Simulation summary

PBEsol run on TaPd5Al4 [P4/mmm], (110)-oriented surface, film thickness 4.2 Å finished: work function Φ = 4.62 eV
optB86b-vdW run on YScIrZn [F-43m], (110)-oriented surface, film thickness 9.5 Å finished: work function Φ = 3.53 eV